a-In–Ga–Zn–O with cation ratio In:Ga:Zn = 10:1:1, In atom (neighbours O at 2.15, 2.17, 2.17, 2.19, 2.20 and 2.26 Å; nearest metal Ga at 3.02 Å; 5.28 Å from the defect) at an O vacancy (charge +1; the missing O was bonded to 3 In; nearest metals In at 1.7 Å, In at 2.1 Å, In at 2.7 Å, In at 3.0 Å and In at 3.5 Å) by r2SCAN (remark: not checked against measurements; a learned potential made the glass; the structure isn't a minimum in HSE06; this method's Ga and In couplings were 30 to 70% too small in two measured radicals; the isotropic part lacks core polarization; this form is never the stable one in HSE06) => isotropic ¹¹⁵In hyperfine coupling 36.0 MHz, principal ¹¹⁵In hyperfine value (smallest in size) 33.4 MHz, principal ¹¹⁵In hyperfine value (middle in size) 33.8 MHz, principal ¹¹⁵In hyperfine value (largest in size) 40.8 MHz
gas-phase dissociative ionization e⁻ + Ir(EtCp)(C2H4) → Ir(C2H4)⁺ + EtCp + 2 e⁻ by ωB97M-V//ωB97X-D3(BJ) (remark: not checked against measurements) => thermochemical threshold energy at 0 K 11.39 eV